DFT results

Calculations on an In atom (bonded to 5 O at 2.07 to 2.21 Å) in amorphous InGaZnO4 (cooled at 3 K/ps) (defect-free, quenched sample 7) with HSE06 on r²SCAN geometries (remark: such values missed their lab check, which had only other elements; a learned potential made the glass) yield a ¹¹⁵In C_Q of 158 MHz.
With HSE06 ΔSCF on r²SCAN+rVV10 geometries, we obtain for a Hf atom (in C3H11HfO3Si; bonded to 3 O, and to 2 O of the surface) of the adsorbed product of the step Hf-O-H* + SiMe3(NMe2) → Hf-O-SiMe3* + HNMe2 (earlier: HfCl4 binds at O-H and loses Cl as HCl, then H2O replaces the grafted group's Cl with OH, releasing HCl (three times)) on hydroxylated α-cristobalite SiO$_{2}$(101) (single silanols, 4.9 OH/nm²) (θ = 0.61 nm⁻²) (remark: not checked against measurements; the product may have lower forms; less sure for a transition metal in a compound) a hafnium 4f7/2 core-electron binding energy shift (ΔCEBE) from Hf bonded to 4 Cl in gaseous HfCl$_{4}$ of -1.66 eV.
With r2SCAN, we obtain for O at the (11-21)[1-100] symmetric tilt grain boundary in hcp Ru (most stable interstitial site, one solute atom per 0.84 nm²) (remark: this method missed its lab check) a segregation energy from interstitial solution in bulk ruthenium (negative when the solute is bound) of -0.60 eV.
Calculations on a vanadium atom occupying a Hf lattice site in m-HfO$_{2}$ with DD-RSH-CAM yield a nearest-neighbour V–O distance, charge state -2 of 2.04 Å and a V dopant offset from the lattice site at q = -2 of 0.20 Å.
Calculations on Co on a lattice site ($\mathrm{Co_{Si}}$) in diamond cubic Si (charge -2, spin 3/2, about Td symmetry, nucleus: Co with 4 Si at 2.31 Å, part of the defect and with the most spin) with HSE06 (remark: transition-metal guests' couplings missed their lab check; sensitive to the k-mesh; the orbital term is left out, and may be large) yield an isotropic hyperfine coupling constant of ⁵⁹Co of -63.4 MHz and an anisotropic ⁵⁹Co hyperfine parameter b (A∥ = a + 2b) of 0.00 MHz.